Computed values

Task: estimate the PBEsol result for MgIrRhAl [F-43m] (+3% biaxial strain in the (001) plane, other dimensions held).
Answer: electronic DOS in a window of about ±0.2 eV centered on the Fermi energy 0.288 states/eV per atom, mean Fermi velocity ⟨vF⟩ 8.681 10⁵ m/s, E_strain 30.87 meV/atom and mean in-plane normal stress in the tension-positive convention 11.30 GPa

Task: estimate the MS1 result for HfRhAgSn [F4̄3m].
Answer: electronic DOS in a window of about ±0.2 eV centered on the Fermi energy 0.269 states/eV per atom and mean Fermi velocity ⟨vF⟩ 3.193 10⁵ m/s

Task: estimate the r2SCAN+rVV10 result for ZrNbSe₄ [P2/m] (+3% uniaxial strain along [001]).
Answer: electronic DOS in a window of about ±0.2 eV centered on the Fermi energy 0.443 states/eV per atom, E_strain 7.489 meV/atom and σ (uniaxial, tension positive) 3.410 GPa

Q: What does LDA give for C4H4O2 [P21] (remark: doubtful)?
A: The harmonic mean of the directional hole effective masses is 2.779 mₑ.

Q: What does r²SCAN give for La2Zr2O7 [C2/m] (-1.5% biaxial strain in the (001) plane)?
A: The conduction-band effective mass is 0.54 mₑ.

Task: estimate the HSE06 result for CuAlSSe [Cc] (P1 order with 67% unlike pairs).
Answer: ρ_calc 4.144 g cm⁻³ and average nearest-neighbor distance 2.311 Å

Q: What does HSE06+D3(BJ) give for C₆H₅NSe₃ [P2₁/m] (at 1 GPa)?
A: The conduction-band effective mass is 1.47 mₑ.

Q: What does HSE12s give for Nb2Mo5 [I4/mmm]?
A: The V/N is 16 Å³/atom.

Task: estimate the AM05 result for CuMoO₄-III [P1̄] (+1% biaxial strain in the (001) plane).
Answer: net magnetic moment μ 0.0 Bohr magnetons per atom

Q: What does HSE06+BSE give for Mg2C3 [Pnnm]?
A: The binding energy Eb of the lowest-energy direct exciton is 0.662 eV, the lowest optically allowed excitonic transition energy is 3.062 eV and the n(589 nm) with excitonic effects is 2.540.

Q: What does r2SCAN+rVV10 give for TiZrSnS6 [R-3] (R-3 order with 0% unlike pairs)?
A: The ρ_calc is 3.797 g cm⁻³, the average nearest-neighbor distance is 2.509 Å, the lattice parameter along the a axis is 6.223 Å and the c-axis lattice parameter is 35.22 Å.

Q: What does r²SCAN give for La₃Cu₂Sn₄ [C2/m] (-2% biaxial strain in the (100) plane)?
A: The longest La bond length in the first coordination shell is 3.700 Å and the perpendicular strain ε⊥ along the (100) normal is 1.736 %.

Task: estimate the PBEsol+DMFT result for ScVTa₂O₈ [P2].
Answer: largest persistent d-electron local moment in the paramagnet 1.948 Bohr magnetons and highest instantaneous on-site magnetic moment of the d electrons 2.141 Bohr magnetons

Task: estimate the PBEsol result for LaLuCu2O4 [P-3m1].
Answer: conduction-band effective mass 0.77 mₑ

Task: estimate the HSE06 result for Fe₄CoPd₂Ni [I4/mmm].
Answer: net magnetic moment μ 2.0 Bohr magnetons per atom

Task: estimate the r2SCAN+D3(BJ) result for TiSn₂Te₆ [R3̄] (R3 order with 67% unlike pairs).
Answer: electronic DOS in a window of about ±0.4 eV centered on the Fermi energy 0.668 states/eV per atom and ΔE relative to the R3̄ ordered structure (67% unlike pairs) 4.234 meV/atom

Task: estimate the PBEsol result for V₄Mo₃Ir₂ [P3̄m1] (at 8 GPa).
Answer: theoretical bandgap 0.0 eV

Task: estimate the HSE06+BSE result for LiYTi₂O₆ [R3] (on the lattice of LiScTi2O6).
Answer: binding energy Eb of the lowest-energy direct exciton 0.651 eV, lowest optically allowed excitonic transition energy 4.370 eV and n(589 nm) with excitonic effects 2.402

Task: estimate the HSE12 result for Sc2PSe [Pmmn] (+1.5% biaxial strain in the (001) plane).
Answer: theoretical bandgap 0.0 eV

Q: What does PBEsol give for CdSc₂O₄ [Fd3̄m] (at 4 GPa)?
A: The theoretical bandgap is 2.9 eV.

Q: What does PBEsol give for LiNbO3-type ZnGeO₃ (at 1.5 GPa)?
A: The harmonic mean of the directional hole effective masses is 2.453 mₑ.

Q: What does r2SCAN+D3(BJ) give for C₁₈H₁₀Cl₂O₂S₂ [P1̄] (at 1 GPa) (remark: doubtful)?
A: The conduction-band effective mass is 5.04 mₑ.

Q: What does r²SCAN give for Ti₂FeCoNi₂GaAl [Pmm2]?
A: The enthalpy of formation is -0.5 eV/atom.

Q: What does SevenNet-l3i5 (machine-learned potential) give for ThRhAs [P-43m]?
A: The enthalpy of formation is -0.6 eV/atom.

Q: What does LDA+U give for Eu₂MnH₆ [P3̄m1] (on the lattice of Eu2MgH6)?
A: The net magnetic moment μ is 1.7 Bohr magnetons per atom.

Q: What does B1WC give for In₆MoO₁₂ [R3̄]?
A: The theoretical bandgap is 3.5 eV.

Task: estimate the r2SCAN+D3(BJ)-ATM result for Sr₂GaP₂O₈F₂ [P2₁/c] (+1.5% biaxial strain in the (001) plane).
Answer: V/N 13 Å³/atom

Task: estimate the PBEsol+DMFT result for CrPt₄Ni₃ [I4/mmm].
Answer: largest persistent d-electron local moment in the paramagnet 2.652 Bohr magnetons and highest instantaneous on-site magnetic moment of the d electrons 3.123 Bohr magnetons

Task: estimate the HSE06 result for Zr3AlS [Cmcm].
Answer: enthalpy of formation -1.0 eV/atom

Q: What does r²SCAN give for CdAs₂ [I4₁22]?
A: The median optical transition energy is 3.331 eV.

Q: What does r²SCAN give for ordered Ba₀.₂₅Ca₀.₇₅Se [I4/mmm]?
A: The enthalpy of formation is -2.3 eV/atom.

Q: What does SG4 give for Mg₃In₂Si₃ [Immm]?
A: The V/N is 19 Å³/atom.